Q: What does CHGNet 0.3.0 (machine-learned potential) give for a 2D slab of WTe$_{2}$ (in-plane uniaxial ε = +0.8%, ⊥ shortest lattice translation)?
A: The energy relative to the unstrained cell is 0.235 meV/atom and the uniaxial stress, positive in tension is 0.256 N/m.

Q: What does PBEsol+D3(BJ) give for ordered AlP$_{0.25}$As$_{0.75}$ (Pmm2) (biaxial ε$_{∥}$ = -1.6%, (001) plane)?
A: The energy relative to the unstrained cell is 4.007 meV/atom and the mean in-plane stress, positive in tension is -1.883 GPa.

Q: What does PBE give for InGaAlP$_{3}$ (Imm2) (biaxial ε$_{∥}$ = +1%, (001) plane)?
A: The energy relative to the unstrained cell is 1.499 meV/atom and the mean in-plane stress, positive in tension is 1.090 GPa.

Task: estimate the PET-OMAD-S (machine-learned potential) result for Pt$_{2}$NiCu$_{9}$ (P4/mmm) (under +2.4% shear between [001] and [100]).
Answer: energy relative to the unstrained cell 1.947 meV/atom and shear stress 2.176 GPa

Task: estimate the PET-MAD-S 1.6 (machine-learned potential) result for Al$_{3}$PAs$_{2}$ (P3m1) (biaxial ε$_{∥}$ = -0.5%, (0001) plane).
Answer: energy relative to the unstrained cell 0.563 meV/atom and mean in-plane stress, positive in tension -0.823 GPa

Task: estimate the SevenNet-0 (machine-learned potential) result for Sr$_{4}$PtO$_{6}$ (R$\bar{3}$c) (uniaxial strain ∥ [1$\bar{1}$00]: +2%).
Answer: energy relative to the unstrained cell 1.917 meV/atom and uniaxial stress, positive in tension 1.989 GPa

Q: What does PET-OMat-S (machine-learned potential) give for TiGeSi (Fdd2) (biaxial ε$_{∥}$ = +1.6%, (001) plane)?
A: The energy relative to the unstrained cell is 7.991 meV/atom and the mean in-plane stress, positive in tension is 5.079 GPa.

Q: What does PET-OMAD-S+D3(BJ) (machine-learned potential) give for ordered Sc$_{0.75}$Al$_{0.25}$N (P4/mmm) (uniaxial strain ∥ [110]: -1.2%)?
A: The energy relative to the unstrained cell is 1.968 meV/atom and the uniaxial stress, positive in tension is -5.274 GPa.

Task: estimate the PET-MAD-S 1.6 (machine-learned potential) result for TaSiC$_{2}$ (P6$_{3}$mc) (+2.25% biaxial (0001) strain at constant perpendicular cell length).
Answer: energy relative to the unstrained cell 17.26 meV/atom and mean in-plane stress, positive in tension 9.537 GPa

Task: estimate the PET-OMAD-S (machine-learned potential) result for CsCl-type CsAu (Pm$\bar{3}$m) (uniaxial strain ∥ [110]: +2%).
Answer: energy relative to the unstrained cell 0.926 meV/atom and uniaxial stress, positive in tension 0.419 GPa

Q: What does LDA give for ordered ZnS$_{0.5}$Se$_{0.5}$ (P3m1) (+3% biaxial (0001) strain at constant perpendicular cell length)?
A: The energy relative to the unstrained cell is 19.47 meV/atom and the mean in-plane stress, positive in tension is 4.799 GPa.

Q: What does PET-OMat-S (machine-learned potential) give for rutile ZnF$_{2}$ (+3% [001] uniaxial strain, lateral dimensions fixed)?
A: The energy relative to the unstrained cell is 6.057 meV/atom and the uniaxial stress, positive in tension is 5.073 GPa.